DFT (r2SCAN) run on triclinic SbPSO7 [P1, #1], element: Sb finished: site-to-site spread in ¹²¹Sb Mössbauer isomer shift (max − min) = 0.00 mm/s, ¹²¹Sb Mössbauer quadrupole coupling = 10.49 mm/s